lone W ad-atom on Nb(110) | DFT-PBEsol (remark: the same calculation in r2SCAN+rVV10 missed its lab check on barriers) | hopping diffusion barrier E_hop along the lowest-barrier direction 0.565 eV